First-principles data

At the r2SCAN level, Be diffusion via vacancies in OsAl (Pm3̄m, no. 221) (on Al's site, paired with a vacancy of Al) (remark: in the lowest pair an atom of Os has filled the Al vacancy and left its own site empty) shows a Q_Bader(Be), lowest-energy state of 1.59 e, a Be magnetic moment in the lowest-energy configuration of 0 Bohr magnetons, a relaxation volume in the lowest-energy state of -5.0 Å3, a shortest Be–Os interatomic distance in the most stable configuration of 2.47 Å and a shortest Be–Al interatomic distance in the most stable configuration of 2.95 Å.
According to r2SCAN-D4//ωB97X-D3(BJ), the gas-phase dissociative ionization e⁻ + MnEt(CO)5 → Mn(CO)5 + C2H5⁺ + 2 e⁻ (remark: not checked against measurements) has a 0 K thermochemical threshold energy of 9.86 eV.
According to HSE06 on r2SCAN geometries, an In atom (bonded to 5 O; 3.75 Å from the defect) at an O vacancy (charge 0; the missing O was bonded to 1 In and 3 Zn; nearest metals In at 1.5 Å, Zn at 1.9 Å, Zn at 2.2 Å, Zn at 2.9 Å and Zn at 3.3 Å) in amorphous In-Zn-O with In:Zn = 1:1 (remark: such values missed their lab check, which had only other elements; a learned potential made the glass) has a ¹¹⁵In quadrupole coupling C_Q (eQV_zz/h) of -118 MHz.
According to RPBE on rescaled r2SCAN geometries, a freestanding 1.09-nm-thick (110)-oriented thin film of Ru₂Al₃ (I4/mmm, no. 139) (5 atomic layers) (remark: this method missed its lab check on elements' work functions) has a workfunction ϕ of 4.44 eV.